First-principles data

formula & space group & case & method & formation energy [eV/atom] \\
\hline
ordered Ta$_{0.5}$Nb$_{0.5}$N & No. 25 & without spin polarization & r²SCAN & -1.34 \\